formula  space group  case  theory  result
ScTe2  C2/m  Ti substitutional on Sc, site fraction 1/10  HSEsol  near-Fermi-level density of states (DOS, window half-width ≈ 0.4 eV) 0.213 states/eV per atom
CuAgIn2Sb2S8  Imm2  -  HSE06  theoretical VBM–CBM gap 0.00 eV
TiCl2  Fmm2  nanosheet, 3-layer-thick film  rev-vdW-DF2  cleavage energy 0.28 J/m^2
FeSi-type PtAl  -  vanadium substitutional on Pt, site fraction 1/16  r2SCAN  substitution energy E_sub 1.96 eV
Pd6Ag2Ge  P-62m  neutral Ag-on-Pd antisite (13-fold site), 27-atom cell, from the pure elements  r2SCAN  ΔE_f 0.02 eV
AgAlSiTeSe3  P1  -  HSE06  incompressibility 33 GPa
Y4As2SbBi  P2/m  -  PBEsol  near-Fermi-level density of states (DOS, window half-width ≈ 0.4 eV) 0.194 states/eV per atom
Ta3Fe  Pm-3n  neutral antisite Ta on the Fe sublattice, 32-atom supercell, Fe-rich conditions  BEEF-vdW  ΔE_f 0.82 eV
α-TeO2  P41212  Cr substitutional on Te, site fraction 1/8  r2SCAN+rVV10  M_tot per cell 2 μ_B; maximum local spin moment 1.550 μ_B
Mg4La2PdPt  Amm2  -  r2SCAN  Pt–neighbour distance averaged over the 9 closest atoms 2.895 angstrom
CdCl2  R-3m  nanosheet, 2-layer-thick film  rev-vdW-DF2  cleavage energy 0.20 J/m^2
Rh3Cu  R-3m  (11-20) slab, film thickness 13.3 Å  r2SCAN  near-Fermi-level density of states (DOS, window half-width ≈ 0.2 eV) 1.308 states/eV per atom